First-principles data

AlGaAu2Ca (P4/nmm), neutral Ga vacancy defect, 30-atom cell, from the pure elements / r2SCAN+D3(BJ) (remark: doubtful) / formation energy 1.38 eV
CaCsP (P4/nmm), neutral P self-interstitial, 48-atom cell, from the pure elements / r²SCAN / formation energy 0.60 eV